DFT results

compound & symmetry & functional & bulk modulus B [GPa] \\
\hline
Ba5 Se2 Sr1 Te4 & C2/m & PBEsol & 35 \\
Na1 Nb1 O4 Rb2 & I-42m & HSE06 & 32 \\
Cu1 In2 Li1 Se1 Te3 & Cm & PBEsol & 40 \\
Mg2 P1 Rb2 Sb1 & P4mm & PET-OMat-S (machine-learned potential) & 21 \\
HfZrMoRh & F-43m & PET-OMat-S (machine-learned potential) & 166 \\
Al1 Ga5 In1 P7 & R3m & PET-OMat-S (machine-learned potential) & 73 \\
CaCu2Au3 & P6/mmm & PET-OMAD-S (machine-learned potential) & 113 \\
Si1 Ta1 Zr1 & P4/nmm & HSE06 & 169 \\